Calculated properties

formula & space group & theory & result \\
\hline
ScYSiS & Cmcm & DFT (PBEsol) & surface energy of the lowest termination of the easiest face 0.60 J/m²; work function of the lowest termination of the easiest face 2.76 eV \\
CsCu5AuP2 & P4/mmm & r2SCAN meta-GGA & magnetic moment 0.00 μB per atom \\
cubic pyrochlore calcium pyrotantalate & - & r2SCAN meta-GGA & density 6.48 g/cm³; energy above competing phases 14 meV/atom; cohesive energy 6.92 eV/atom \\
Be$_2$HgTe$_3$ & I-4m2 & HSE06 with spin-orbit coupling & calculated band gap 1.62 eV \\
KVO$_3$·H$_2$O & P2$_1$2$_1$2$_1$ & r2SCAN meta-GGA & magnetic moment 0.00 μB per atom \\
Ni$_2$Se$_3$ & P-31c & r2SCAN+rVV10 & largest atomic moment 0.64 μB; magnetisation 0.04 T; size of the spin polarisation at Fermi level 56 % \\
Hg2Mo3I8 & P-1 & r2SCAN+rVV10 & mean surface energy of the equilibrium shape 0.15 J/m²; share of the equilibrium shape on its main form of face 35 %; flatness of the equilibrium shape 1.35; elongation of the equilibrium shape 1.16; sphericity of the equilibrium shape 0.86; formation energy of a 5 nm particle -0.330 eV per atom \\
Ni5Sb4O15 & P-3 & r2SCAN meta-GGA & shear modulus 86 GPa; Young's modulus 221 GPa \\
Sn$_2$NaK$_3$S$_6$ & C2/m & r2SCAN+rVV10 & volume 23.9 Å³ per atom \\
Co$_2$MnB(111) slab & Pnma & r2SCAN meta-GGA & surface energy 2.68 J/m² \\
TiBiNaO$_4$(100) slab & Pbcm & HSE06, as a correction to r2SCAN+rVV10 & ionisation energy by HSE06 5.45 eV; electron affinity by HSE06 1.90 eV \\
AgZnInTe3 & Cm & r2SCAN+rVV10 & density 5.87 g/cm³; energy above competing phases 14 meV/atom; cohesive energy 2.86 eV/atom \\